Zr substituting for Y (site 1 of 2) in LaY4In5 (P4/mmm) (1 in 16) was studied in HSE (remark: doubtful: it includes the strain energy of another functional's geometry), where its substitution energy equals 1.00 eV.